First-principles data

compound, symmetry, system, theory, remark, result
CsNdZnTe₃, #63, -, r2SCAN, -, "λ (r2SCAN, 0.05 holes/atom) 0.201; logarithmic average phonon frequency ω_log at 0.05 holes per atom in r2SCAN 6.3 meV; superconducting T_c from an anisotropic r2SCAN calculation at a hole concentration of 0.05 per atom 0.0 K; r2SCAN superconducting transition temperature at a doping of 0.05 holes per atom 0.0 K"
Pd₅Ge, #12, -, r2SCAN+rVV10, -, rigidity modulus 50 GPa; Young's modulus E 137 GPa
MnZrO₃, #148, temperature: 300, Boltzmann equation in r2SCAN+U, without scattering by spins, average lattice thermal conductivity at 300 K (r2SCAN+U) 6.50 W/m-K; minimum over directions of the lattice thermal conductivity κ_l at 300 K from Boltzmann transport using r2SCAN with a Hubbard U correction 5.83 W/m-K; κ_lat anisotropy ratio (max/min) at 300 K from BTE calculations using r2SCAN with a Hubbard U correction 1.17
Pr₆MoO₁₂, #148, -, r2SCAN, -, mass per unit volume 6.35 g/cm^3; decomposition energy ΔE_d (compound minus competing phases) 14 meV atom⁻¹
NaPH₂, #15, -, r2SCAN's bands fitted to HSE06's (with spin-orbit coupling), -, "HSE06 band gap of the underlying bands, including spin–orbit coupling 3.12 eV"
Ruddlesden–Popper Ba₃Zr₂O₇, -, -, r2SCAN, -, mass per unit volume 6.07 g/cm^3; decomposition energy ΔE_d (compound minus competing phases) -1 meV atom⁻¹; atomization energy per atom 6.57 eV/atom
DyHfB4, P6/mmm, (11-24) surface, r2SCAN, -, surface energy σ 2.71 J/m²
Al2Si2O7, C2/c, "temperature: 300, grain: 1", Boltzmann equation in r2SCAN+rVV10, -, "r2SCAN BTE lattice thermal conductivity at 300 K, averaged over x, y and z 21.05 W/m-K; lattice thermal conductivity along the least conductive direction at 300 K (BTE, r2SCAN) 19.23 W/m-K; κ_L anisotropy (max/min) at 300 K from the r²SCAN phonon BTE 1.20; average phonon broadening relative to mode frequency at 300 K from the BTE with the r2SCAN functional 0.75 %; relative coherence contribution to the lattice thermal conductivity at 300 K (BTE, r2SCAN) 2.60 %; κ_l,avg at T = 300 K and grain size d = 1 nm from r²SCAN Boltzmann transport calculations 1.82 W/m-K"
BaCaSi(100), #62, -, r2SCAN+rVV10, -, surface energy σ 0.68 J/m²
Ga₂AlN₃, #44, -, phonons at Γ and the response to a field (r2SCAN), -, "relative permittivity ε_r (static, AMSET input) 9.2; ħω_po 95 meV"
Sr₂RhO₄(001), #142, -, r2SCAN, -, work function Φ 2.89 eV
CaAg₂Ga(301), #62, -, r2SCAN, -, surface energy σ 0.90 J/m²
CuHg2AlS4, I-4, -, HSE06, -, V/N 22.0 Å3/atom
Tm3Pt, Pnma, no spin, r2SCAN, -, rigidity modulus 19.2 GPa; Young's modulus E 52.1 GPa
Zr₃Ni₆Al₂, #229, -, r2SCAN, -, B_0 158 GPa
alpha-Bi₂O₂(SeO₃), -, -, "r2SCAN, averaged at 300 K, over all directions", -, average hole effective mass 2.80 mₑ
PrCu2Sn2, P4/nmm, -, r2SCAN, -, V/N 21.1 Å3/atom
MgSn₂Bi₂(011), #36, -, r2SCAN+rVV10, -, surface energy σ 0.45 J/m²
TbCrGeO5, Pbam, -, r2SCAN+U, -, B_0 189 GPa
SrZnOSe, #186, -, r2SCAN+rVV10, -, B_0 66 GPa
Y₄ThN₅, #87, -, r2SCAN, -, V/N 15.2 Å3/atom
Lu₂CdO₄, #227, -, r2SCAN, -, mass per unit volume 8.54 g/cm^3; decomposition energy ΔE_d (compound minus competing phases) 52 meV atom⁻¹; atomization energy per atom 6.08 eV/atom
FeSi₄P₄, #1, -, "AMSET without the carriers' screening of phonons (r2SCAN's bands fitted to HSE06's, with spin-orbit coupling)", -, "Fröhlich scattering fraction for holes in the impurity-free crystal at 900 K 90 %; p-type power factor anisotropy at 900 K (AMSET, best-axis peak over worst-axis value at the same doping) 2.4; doping-optimised p-type AMSET power factor along the most favourable axis at 900 K 44.9 μW/(cm K²); p-type conductivity at p = 10¹⁹ cm⁻³ and 900 K (AMSET) 26 S/cm; AMSET carrier mobility at a p-type doping level of 10¹⁹ cm⁻³ and T = 900 K 16 cm²/(V s)"
TaAl, P4/mmm, (100) surface, r2SCAN, -, surface energy σ 2.47 J/m²